Formula & Space group & Case & Method & Result \\
\hline
MoGeSi & Cmcm & - & PBE & mean atomic volume 14.5 Å³/atom \\
LaPd5 & P6/mmm & on the lattice of LaCo5 & PBE & mean NN distance 2.530 angstrom; mean distance between the Pd site and its first-shell neighbors 2.476 angstrom \\
lead mercury iodide (Pb2HgI6) & P3m1 & - & PBE+D3(BJ) & directionally averaged hole effective mass (harmonic mean) 1.000 m₀ \\
intermetallic Li2MgCo & P-42m & - & PBE & E_form 0.20 eV/atom \\